[DFT-PBEsol] CoCu₅Sn₆(112̄0) slab in R3̄, no. 148, 7.0 Å slab: surface energy = 1.09 J/m2